First-principles data

Tl3Ce3SnS8 (space group R-3m) | r2SCAN+rVV10 | μ0M: 0.024 T | spin polarization P at the Fermi energy: 26 %
C2H2N4O12 (space group P21/c) | r2SCAN+rVV10 | me* (DOS): 7.9 m_e | effective density of states in the conduction band at 300 K: 5.6e+20 cm^-3 | energy separation between the two lowest conduction bands: 0.00 eV | hole eff. mass: 5.7 m_e | DOS effective mass m*_DOS (holes): 4.6 m_e | Nv at 300 K: 2.5e+20 cm^-3
SrFeOSe (space group Pnma) | HSE06 | calculated direct gap Eg^dir: 2.84 eV
Rb2InNp3O12 (space group C2/m) | r2SCAN | minimum Np–O interatomic distance: 1.92 angstrom | minimum In–O interatomic distance: 2.13 angstrom | minimum Rb–O interatomic distance: 3.21 angstrom
BaCa3Pt (space group Pm-3m) | r2SCAN | K0: 28 GPa
C15H16INO (space group P-1) | r2SCAN+rVV10 | electron band mass: 2.80 m_e
Au2Zn3Ga (space group Pmc21) | r2SCAN | bare conduction-electron plasma energy Ep: 5.89 eV | lowest bare plasma energy over all polarisations: 5.18 eV | lowest volume plasmon energy Ep: 12.50 eV | −ε1/ε2 at 633 nm: 1.0 | αs (opaque sample): 21 % | visible light transmittance of a 10 nm film: 18 %
Co2FeSe4 (space group C2/m) | r2SCAN | net spin moment: 0.00 μB per atom
La4Cd3Tl (space group R-3m) | r2SCAN | 6s orbital population per Tl atom (occupied states): 1.4 | barycentre of the filled part of the Tl 6s band referenced to the Fermi energy: -6.65 eV | 6p orbital population per Tl atom (occupied states): 2.3 | barycentre of the filled part of the Tl 6p band referenced to the Fermi energy: -1.29 eV
Cu2CoSnS4 (space group I-42m) | r2SCAN | VB1–VB2 splitting in the spin channel of the VBM: 0.16 eV
Mg2IrIn (space group P4/mmm) | r2SCAN | minimum Mg–Ir interatomic distance: 2.67 angstrom | minimum Mg–In interatomic distance: 3.13 angstrom
C10H8CoN6O4S2 (space group P-1) | r2SCAN+rVV10 shifted to the HSE06 gap | refractive index n at 29° from [100] (λ = 589 nm): 1.97 | refractive index at 589 nm in a direction 59° from the b axis: 2.01 | 589 nm refractive index for polarization 38° off the c-axis: 2.67
VCrAlC (space group P-3m1) | r2SCAN | net spin moment: 0.00 μB per atom
TaMnAl2 (space group P4mm) | r2SCAN | optical dielectric constant (real part, 633 nm): 22 | imaginary part of the dielectric function at 633 nm: 24
Rb6Zn2O5 (space group C2/m) | r2SCAN + SOC | r2SCAN band gap with spin-orbit coupling: 1.84 eV
Ta2Nb (space group I4/mmm) | r2SCAN | Nb quadrupolar coupling constant CQ (absolute value): 1.60 MHz | highest pure quadrupole resonance frequency of niobium: 0.267 MHz